Calculated properties

We ran DFT (r2SCAN) on Mg2HgIn (I4/mmm) and found that its net magnetization is 0.00 Bohr magnetons per atom.
We ran r2SCAN+D4 on O5PtS (P-1, No. 2) and found that its net magnetization is 0.00 Bohr magnetons per atom.